First-principles data

| compound | system | theory | remark | reaction energy (each species adsorbed separately) [eV] |
|---|---|---|---|---|
| reaction SiH4* → SiH3* + H* on Si-terminated CoSi2(111) precovered with 3.6 CO per nm² | cell cross-section 1.12 nm^2 | r2SCAN+rVV10//rev-vdW-DF2 | not checked against measurements | -0.68 |